{"formula": "C on O's site with added H near the interface of amorphous Al2O3 on amorphous In3GaZn2O8", "case": "0.3 Å into the amorphous Al2O3 from interface 1", "xc": "HSE06", "remark": "one site in one model; shallow levels aren't counted; the passivant doesn't stay bonded at the defect; includes a wider rearrangement of the stack", "energetically favored charge state with the Fermi level at the top of the valence band of amorphous In₃GaZn₂O₈ [e]": 7, "equilibrium defect charge in the n-type limit, EF = EC of amorphous In₃GaZn₂O₈ [e]": 5}
{"formula": "carbon substituting for oxygen near the interface of amorphous HfO₂ on amorphous In₃GaZn₂O₈", "case": "2.5 Å deep in a-In₃GaZn₂O₈, measured from interface 1", "xc": "TASK", "remark": "one site in one model; shallow levels aren't counted; includes a wider rearrangement of the stack; its depth differs with its charge", "energetically favored charge state with the Fermi level at the top of the valence band of amorphous In₃GaZn₂O₈ [e]": 6, "equilibrium defect charge in the n-type limit, EF = EC of amorphous In₃GaZn₂O₈ [e]": -2}